Formula  Symmetry  System  Theory  Result
LiVSe2  R3m  Sn substituting for V, 1 in 7  DD-RSH-CAM  theoretical largest gap near EF 0.461 eV; theoretical energy separation between the highest filled and lowest empty states 0.301 eV; net spin magnetization integrated over the cell 11 μ_B; max. atomic spin moment ms 2.038 μ_B
tetragonal Ir2HfMg  P4/mmm  (110) face, 11.4 Å film  optB86b-vdW  vacuum work function 4.68 eV